Relaxed structures from a DFT study of a free-standing (01-11) film of 6 cation layers cut from hexagonal (P-3m1) La2O3; indexed on a 3.9 × 3.9 × 6.1 Å cell, 2×1 cell, with 3 × (O replaced by 2 F) on each face per 55 Å² cell

They can include metastable forms, forms that only their symmetry keeps from distorting, and reference structures, such as a clean host or a free molecule. Many lattices were held, and may come from another functional. Learned potentials proposed many of the starting structures, and made any amorphous part.

A film (12 F, 24 La and 30 O atoms), relaxed in r2SCAN+rVV10:
66
Lattice="7.8549 0 0 1.9637 6.9654 0 0 0 32.2" pbc="T T F"
F 3.984 3.123 6.991
F 7.825 3.295 7.284
F 7.86 6.903 7.369
O 1.948 0.169 7.73
La 3.916 1.163 8.349
La 7.853 1.169 8.339
La 3.927 4.924 8.521
F 2.064 3.036 8.937
F 5.803 3.081 8.984
La 7.851 4.929 8.983
O 2.074 5.859 9.442
O 5.783 5.879 9.409
F 5.905 0.401 9.847
O 3.813 1.671 10.649
O 7.969 1.754 10.597
La 5.849 2.716 11.408
O 7.833 4.699 11.44
La 2.001 2.861 11.452
O 3.947 4.647 11.712
La 5.876 6.496 11.767
La 1.96 6.563 11.762
O 5.883 0.641 12.6
O 1.952 0.665 12.554
O 5.919 3.332 13.663
O 1.937 3.362 13.72
La 3.938 4.499 14.349
La 7.842 4.509 14.379
O 1.964 6.322 14.627
O 5.878 6.297 14.628
La 1.962 1.208 14.863
La 5.889 1.212 14.886
O 3.927 2.342 15.523
O 7.852 2.347 15.551
O 7.851 4.996 16.647
O 3.922 5.002 16.675
La 1.959 6.131 17.312
La 5.887 6.135 17.335
O 1.971 1.046 17.57
O 5.884 1.021 17.572
La 3.911 2.845 17.849
La 7.861 2.833 17.819
O 1.928 4.011 18.535
O 5.913 3.981 18.479
O 1.965 6.701 19.599
O 5.896 6.677 19.645
La 1.973 0.846 20.43
La 5.888 0.779 20.435
O 3.902 2.695 20.483
La 5.848 4.481 20.746
O 7.872 2.643 20.758
La 2 4.627 20.79
O 4.036 5.671 21.549
O 7.735 5.588 21.601
F 9.799 6.94 22.352
O 2.067 1.462 22.789
O 5.774 1.483 22.757
La 7.853 2.412 23.214
F 2.048 4.261 23.214
F 5.783 4.306 23.261
La 3.922 2.418 23.68
La 3.933 6.178 23.849
La 7.851 6.173 23.859
O 3.938 0.206 24.47
F 7.845 0.438 24.83
F 7.879 4.046 24.913
F 3.866 4.219 25.209

A film (12 F, 24 La and 30 O atoms), relaxed in r2SCAN+rVV10:
66
Lattice="7.8549 0 0 1.9637 6.9654 0 0 0 32.2" pbc="T T F"
F 7.926 3.13 6.992
F 3.91 3.303 7.283
F 3.943 6.91 7.368
O 5.888 0.177 7.728
La 3.938 1.176 8.337
La 7.856 1.171 8.351
La 7.868 4.931 8.521
F 6.007 3.043 8.937
F 1.888 3.09 8.985
La 3.935 4.937 8.982
O 1.868 5.888 9.411
O 6.014 5.866 9.438
F 1.991 0.41 9.845
O 4.056 1.76 10.595
O 7.755 1.678 10.652
La 1.936 2.722 11.408
O 3.918 4.706 11.439
La 5.942 2.868 11.452
O 7.885 4.657 11.712
La 1.962 6.503 11.77
La 5.903 6.568 11.757
O 1.974 0.646 12.598
O 5.891 0.673 12.555
O 2.005 3.339 13.663
O 5.877 3.371 13.718
La 3.929 4.519 14.38
La 7.877 4.505 14.351
O 1.964 6.301 14.621
O 5.909 6.333 14.638
La 1.979 1.216 14.883
La 5.898 1.212 14.862
O 7.866 2.341 15.52
O 3.939 2.358 15.548
O 3.938 5.015 16.645
O 7.868 5.015 16.677
La 5.898 6.136 17.339
La 1.979 6.151 17.338
O 1.977 1.045 17.57
O 5.893 1.01 17.596
La 3.926 2.846 17.819
La 7.884 2.87 17.845
O 2.011 4.026 18.486
O 5.873 3.992 18.509
O 1.988 6.656 19.672
O 5.869 6.66 19.67
La 5.903 0.814 20.328
O 7.932 2.755 20.4
La 1.95 0.838 20.476
O 3.891 2.624 20.718
La 1.942 4.496 20.776
La 5.926 4.515 20.769
O 3.941 5.64 21.608
O 7.845 5.669 21.6
O 6.092 1.4 22.546
O 1.831 1.394 22.833
F 5.92 4.233 23.246
F 1.885 4.326 23.242
La 4.022 2.288 23.45
La 7.782 2.463 23.744
La 3.988 6.014 23.872
La 7.901 6.237 23.916
O 3.923 0.116 24.202
F 0.156 0.205 24.757
F 5.925 1.79 25.05
F 3.827 3.98 25.043
F 7.882 4.282 25.208

A film (12 F, 24 La and 30 O atoms), relaxed in r2SCAN+rVV10:
66
Lattice="7.8549 0 0 1.9637 6.9654 0 0 0 32.3" pbc="T T F"
F 7.748 2.987 6.988
F 4.141 3.444 7.147
F 1.99 5.603 7.178
F 5.734 0.195 7.759
O 2.065 0.19 8.191
La 7.897 1.128 8.433
La 3.819 1.51 8.395
La 8.114 4.762 8.448
La 3.791 4.989 8.872
O 1.956 3.131 9.048
F 5.977 3.134 9.093
F 6.111 5.867 9.528
O 1.797 5.967 9.734
O 3.962 1.617 10.699
O 7.831 1.643 10.75
La 1.937 2.802 11.44
La 5.914 2.831 11.544
O 4.032 4.718 11.512
O 7.76 4.615 11.924
La 1.943 6.506 11.969
La 5.909 6.507 11.956
O 1.976 0.657 12.628
O 5.883 0.674 12.682
O 2.006 3.348 13.765
O 5.849 3.315 13.842
La 7.857 4.459 14.433
La 3.923 4.475 14.514
O 1.986 6.313 14.727
O 5.868 6.328 14.653
La 1.978 1.2 14.937
La 5.875 1.195 14.991
O 7.869 2.32 15.633
O 3.911 2.32 15.674
O 7.845 5.006 16.749
O 3.931 4.999 16.784
La 1.953 6.136 17.421
La 5.897 6.134 17.455
O 1.962 1.035 17.715
O 5.895 1.016 17.683
La 7.865 2.839 17.904
La 3.91 2.833 17.982
O 1.929 4.01 18.637
O 5.916 3.98 18.588
O 1.96 6.685 19.712
O 5.906 6.671 19.751
La 1.968 0.836 20.529
La 5.898 0.773 20.55
O 3.902 2.694 20.593
O 7.872 2.632 20.864
La 5.853 4.475 20.856
La 2 4.615 20.899
O 7.737 5.579 21.715
O 4.037 5.663 21.652
F 9.801 6.933 22.461
O 2.068 1.456 22.893
O 5.778 1.477 22.867
La 7.857 2.405 23.324
F 2.049 4.254 23.324
F 5.782 4.299 23.368
La 3.923 2.411 23.783
La 3.936 6.171 23.953
La 7.855 6.167 23.971
O 3.94 0.2 24.575
F 7.85 0.431 24.943
F 7.878 4.039 25.02
F 3.867 4.212 25.312

A film (12 F, 24 La and 30 O atoms), relaxed in r2SCAN+rVV10:
66
Lattice="7.8549 0 0 1.9637 6.9654 0 0 0 32.2" pbc="T T F"
F 3.912 3.154 7.005
F 7.81 3.269 7.052
O 5.943 0.034 7.399
F 1.967 0.1 7.477
La 4.086 1.096 8.169
La 7.75 1.189 8.205
La 3.92 4.756 8.72
La 7.901 5.002 8.656
F 5.892 2.963 8.847
F 1.903 3.124 8.859
O 5.795 5.888 9.212
O 2.112 5.959 9.268
F 5.887 0.325 9.953
O 3.813 1.704 10.451
O 7.946 1.702 10.525
La 5.887 2.712 11.303
La 1.959 2.809 11.323
O 3.974 4.639 11.288
O 7.843 4.686 11.351
La 1.922 6.535 11.613
La 5.936 6.503 11.576
O 1.975 0.605 12.435
O 5.881 0.65 12.542
O 5.897 3.381 13.539
O 1.968 3.394 13.571
La 3.944 4.546 14.246
La 7.848 4.53 14.273
O 1.979 6.322 14.559
O 5.884 6.309 14.574
La 1.968 1.224 14.725
La 5.896 1.233 14.793
O 3.92 2.377 15.405
O 7.873 2.366 15.41
O 3.943 5.005 16.525
O 7.849 5.016 16.56
La 1.981 6.148 17.196
La 5.883 6.136 17.242
O 5.877 1.036 17.445
O 1.981 1.021 17.509
La 3.931 2.863 17.687
La 7.861 2.886 17.748
O 2.009 4.026 18.353
O 5.854 3.988 18.426
O 1.974 6.676 19.509
O 5.878 6.7 19.557
La 1.944 0.841 20.237
La 5.914 0.845 20.22
O 7.955 2.731 20.268
La 1.94 4.517 20.645
O 3.824 2.634 20.678
La 5.917 4.55 20.745
O 7.877 5.708 21.437
O 3.894 5.735 21.489
O 6.057 1.382 22.453
F 1.747 1.48 22.662
F 1.879 4.215 23.094
O 5.9 4.221 23.138
La 4.066 2.363 23.317
La 7.598 2.588 23.734
La 4.038 5.843 23.793
La 7.812 6.222 23.753
O 3.827 0.196 24.002
F 0.155 0.189 24.423
F 5.867 1.751 25.006
F 3.715 3.909 25.04
F 7.965 4.361 25.195

A film (12 F, 24 La and 30 O atoms), relaxed in r2SCAN+rVV10:
66
Lattice="7.8549 0 0 1.9637 6.9654 0 0 0 32.3" pbc="T T F"
F 4.053 3.235 7.004
F 1.782 5.49 7.293
F 7.552 3.174 7.376
O 2.044 0.201 7.941
F 5.772 0.185 8.139
La 7.955 1.16 8.496
La 3.784 1.469 8.501
La 3.747 4.963 8.543
La 8.057 4.804 8.96
O 2.015 3.086 9.155
F 5.644 3.27 9.248
F 5.864 5.932 9.611
O 2.045 5.98 9.817
O 3.934 1.565 10.845
O 7.812 1.678 10.792
La 1.983 2.808 11.555
La 5.863 2.797 11.64
O 7.793 4.679 11.633
O 4.016 4.634 11.998
La 1.972 6.513 12.043
La 5.882 6.477 12.074
O 1.96 0.675 12.737
O 5.886 0.625 12.778
O 5.934 3.311 13.923
O 1.931 3.361 13.877
La 3.929 4.457 14.546
La 7.862 4.479 14.595
O 5.878 6.295 14.766
O 1.978 6.331 14.875
La 1.952 1.205 15.056
La 5.911 1.193 15.09
O 3.923 2.313 15.732
O 7.869 2.352 15.76
O 3.934 4.954 16.884
O 7.855 4.98 16.876
La 5.882 6.107 17.505
La 1.98 6.115 17.551
O 1.957 0.999 17.728
O 5.911 1.05 17.711
La 3.943 2.803 18.021
La 7.848 2.801 18.039
O 1.967 3.943 18.713
O 5.895 3.962 18.756
O 5.915 6.692 19.745
O 1.962 6.736 19.857
La 2.012 0.804 20.677
La 5.862 0.838 20.716
O 3.947 2.654 20.941
O 7.82 2.702 21.003
La 1.977 4.532 20.964
La 5.909 4.629 20.99
O 3.848 5.636 21.765
O 7.982 5.639 21.841
F 3.942 0.05 22.335
O 1.822 1.378 23.023
O 6.001 1.451 23.079
F 2.032 4.212 23.428
F 5.908 4.379 23.447
La 3.891 2.335 23.628
La 7.874 2.584 23.579
La 4.042 6.15 24.086
La 7.709 6.244 24.124
F 7.863 0.275 24.823
O 3.886 0.339 24.888
F 3.984 4.066 25.232
F 7.888 4.188 25.296

A film (12 F, 24 La and 30 O atoms), relaxed in r2SCAN+rVV10:
66
Lattice="7.8549 0 0 1.9637 6.9654 0 0 0 32.2" pbc="T T F"
F 7.837 3.069 7.006
F 4.038 3.371 7.169
F 1.939 5.56 7.164
F 5.743 0.179 7.449
O 1.976 0.271 8.007
La 7.816 1.113 8.293
La 3.875 1.336 8.334
La 7.935 4.887 8.469
La 3.84 5.064 8.759
F 5.979 3.029 8.967
F 1.944 3.119 8.963
O 6.032 5.959 9.373
O 1.771 5.951 9.664
O 3.923 1.71 10.597
O 7.872 1.682 10.608
La 1.937 2.836 11.436
La 5.92 2.854 11.43
O 3.973 4.726 11.487
La 5.914 6.513 11.727
O 7.786 4.597 11.801
La 1.959 6.537 11.88
O 1.996 0.69 12.532
O 5.873 0.694 12.534
O 5.853 3.327 13.716
O 1.99 3.361 13.694
La 3.939 4.507 14.38
La 7.833 4.481 14.357
O 1.968 6.339 14.603
O 5.887 6.31 14.64
La 1.969 1.214 14.86
La 5.88 1.198 14.864
O 7.85 2.33 15.52
O 3.925 2.341 15.551
O 3.925 5.005 16.648
O 7.855 5.016 16.68
La 1.97 6.147 17.335
La 5.88 6.132 17.34
O 1.963 1.036 17.56
O 5.881 1.007 17.597
La 3.911 2.838 17.819
La 7.872 2.864 17.843
O 1.997 4.018 18.483
O 5.86 3.985 18.506
O 1.976 6.651 19.666
O 5.854 6.656 19.667
La 5.89 0.808 20.32
O 7.919 2.747 20.399
La 1.936 0.833 20.473
O 3.876 2.619 20.712
La 1.93 4.491 20.77
La 5.913 4.509 20.764
O 3.927 5.635 21.603
O 7.832 5.663 21.591
O 6.077 1.394 22.536
O 1.818 1.386 22.827
F 5.905 4.227 23.237
F 1.87 4.317 23.233
La 4.009 2.282 23.442
La 7.769 2.458 23.73
La 3.975 6.009 23.865
La 7.888 6.232 23.906
O 3.91 0.109 24.193
F 0.141 0.201 24.747
F 5.911 1.786 25.036
F 3.811 3.974 25.032
F 7.867 4.276 25.194
